Computed values

[r2SCAN meta-GGA] La-Pd-Pt-Ga compound LaPdPtGa (space group P-6m2) (remark: metallic, and in good metals electrons carry most of the heat): bulk over shear modulus = 3.01, longitudinal sound speed = 3.81 km/s, transverse sound speed = 1.83 km/s, mean sound speed = 2.05 km/s, Debye temperature = 223 K, minimum lattice thermal conductivity = 0.55 W/(m K)
[r2SCAN meta-GGA] BaZn2V2O8 (space group P-3): bulk over shear modulus = 3.60, longitudinal sound speed = 5.11 km/s, transverse sound speed = 2.30 km/s, mean sound speed = 2.60 km/s, Debye temperature = 302 K, minimum lattice thermal conductivity = 0.83 W/(m K)
[r2SCAN meta-GGA] Ru-Pd-Zn-Al compound RuPdZnAl (space group F-43m) (remark: metallic, and in good metals electrons carry most of the heat): bulk over shear modulus = 1.98, longitudinal sound speed = 5.94 km/s, transverse sound speed = 3.26 km/s, mean sound speed = 3.64 km/s, Debye temperature = 455 K, minimum lattice thermal conductivity = 1.2 W/(m K)
[r2SCAN+rVV10] 1T'-TaTe2 (space group C2/m) (remark: metallic, and in good metals electrons carry most of the heat): bulk over shear modulus = 1.56, longitudinal sound speed = 2.89 km/s, transverse sound speed = 1.70 km/s, mean sound speed = 1.88 km/s, Debye temperature = 188 K, minimum lattice thermal conductivity = 0.39 W/(m K)
[r2SCAN meta-GGA] Y3Zn4Si4 (yttrium zinc silicide) (space group Immm) (remark: metallic, and in good metals electrons carry most of the heat): bulk over shear modulus = 1.50, longitudinal sound speed = 5.84 km/s, transverse sound speed = 3.47 km/s, mean sound speed = 3.84 km/s, Debye temperature = 434 K, minimum lattice thermal conductivity = 1.0 W/(m K)
[r2SCAN meta-GGA] Ag2SiF6 (space group C2/m): bulk over shear modulus = 4.44, longitudinal sound speed = 2.57 km/s, transverse sound speed = 1.07 km/s, mean sound speed = 1.21 km/s, Debye temperature = 153 K, minimum lattice thermal conductivity = 0.47 W/(m K)
[r2SCAN meta-GGA] Sc2CrIrO8 (scandium chromium iridium oxide) (space group Cmmm): bulk over shear modulus = 2.25, longitudinal sound speed = 7.54 km/s, transverse sound speed = 3.99 km/s, mean sound speed = 4.46 km/s, Debye temperature = 595 K, minimum lattice thermal conductivity = 1.7 W/(m K)
[r2SCAN meta-GGA] Ti2Ge (space group P63/mmc) (remark: metallic, and in good metals electrons carry most of the heat): bulk over shear modulus = 1.65, longitudinal sound speed = 6.45 km/s, transverse sound speed = 3.73 km/s, mean sound speed = 4.14 km/s, Debye temperature = 493 K, minimum lattice thermal conductivity = 1.2 W/(m K)
[r2SCAN+rVV10] Cd(NO3)2·4H2O (space group Fdd2): bulk over shear modulus = 2.29, longitudinal sound speed = 4.04 km/s, transverse sound speed = 2.12 km/s, mean sound speed = 2.37 km/s, Debye temperature = 338 K, minimum lattice thermal conductivity = 1.1 W/(m K)
[r2SCAN meta-GGA] Y3Zr3NbN8 (yttrium zirconium niobium nitride) (space group R-3m) (remark: metallic, and in good metals electrons carry most of the heat): bulk over shear modulus = 1.40, longitudinal sound speed = 8.02 km/s, transverse sound speed = 4.85 km/s, mean sound speed = 5.36 km/s, Debye temperature = 669 K, minimum lattice thermal conductivity = 1.7 W/(m K)
[r2SCAN meta-GGA] Y-Co-Ga compound Y3Co2Ga9 (space group Immm) (remark: metallic, and in good metals electrons carry most of the heat): bulk over shear modulus = 1.39, longitudinal sound speed = 5.18 km/s, transverse sound speed = 3.14 km/s, mean sound speed = 3.47 km/s, Debye temperature = 401 K, minimum lattice thermal conductivity = 0.96 W/(m K)
[r2SCAN meta-GGA] Mg-Ga-Al compound Mg3Ga9Al2 (space group Immm) (remark: metallic, and in good metals electrons carry most of the heat): bulk over shear modulus = 3.52, longitudinal sound speed = 4.16 km/s, transverse sound speed = 1.89 km/s, mean sound speed = 2.13 km/s, Debye temperature = 241 K, minimum lattice thermal conductivity = 0.64 W/(m K)
[r2SCAN+rVV10] Mn3CrS8 (manganese chromium sulfide) (space group R-3m) (remark: metallic, and in good metals electrons carry most of the heat): bulk over shear modulus = 1.93, longitudinal sound speed = 4.11 km/s, transverse sound speed = 2.27 km/s, mean sound speed = 2.53 km/s, Debye temperature = 286 K, minimum lattice thermal conductivity = 0.69 W/(m K)
[r2SCAN meta-GGA] HfPt9Ga2 (space group P4/mmm) (remark: metallic, and in good metals electrons carry most of the heat): bulk over shear modulus = 2.88, longitudinal sound speed = 4.33 km/s, transverse sound speed = 2.11 km/s, mean sound speed = 2.37 km/s, Debye temperature = 284 K, minimum lattice thermal conductivity = 0.77 W/(m K)
[r2SCAN meta-GGA] Sc-Pt-Ga compound Sc3Pt2Ga3 (space group P-62m) (remark: metallic, and in good metals electrons carry most of the heat): bulk over shear modulus = 2.55, longitudinal sound speed = 4.44 km/s, transverse sound speed = 2.26 km/s, mean sound speed = 2.53 km/s, Debye temperature = 286 K, minimum lattice thermal conductivity = 0.72 W/(m K)
[r2SCAN meta-GGA] Ca2Fe2Ge2C (space group C2/m): bulk over shear modulus = 1.40, longitudinal sound speed = 5.49 km/s, transverse sound speed = 3.32 km/s, mean sound speed = 3.67 km/s, Debye temperature = 423 K, minimum lattice thermal conductivity = 1.0 W/(m K)